First-principles data

Crystal & Symmetry & System & Theory & Calculated band gap [eV] \\
\hline
α-cristobalite-like carbon dioxide(001) surface & P4₁2₁2 & slab thickness = 16.9 Å & B3LYP & 7.95 \\